According to r2SCAN, Na5Sr2N in R-3m has a bulk modulus of 13 GPa.
According to r2SCAN, the Zr5Al4 (11-22) surface in P6_3/mcm has a work function of 4.02 eV.
As measured, Na3PO4 (P-421c) has a formation enthalpy of -1917.4 kJ/mol (298 K). At the r2SCAN level, trisodium phosphate in Pmn2_1 shows a formation energy of -2.36 eV per atom.
At the r2SCAN+rVV10 level, the (0001) surface of CoIr2SeS3 in R-3m (remark: may be polar) shows a surface energy of 1.29 J/m².
According to r2SCAN, the Mn2Co4AlSn (11-23) surface in R-3m has a surface energy of 2.10 J/m².
According to r2SCAN+U, the BaMnAlF7 (310) surface in C2/c has a surface energy of 0.45 J/m².
At the HSE06 level, Ge3As2Te6 in C2/m shows a calculated least direct gap of 0.62 eV.
According to perturbation theory (r2SCAN), kesterite Ag2CdSnSe4 (temperature: 300, bands: hse06, carriers: holes, doping: 19) has an electronic permittivity, as AMSET was given it of 9.0.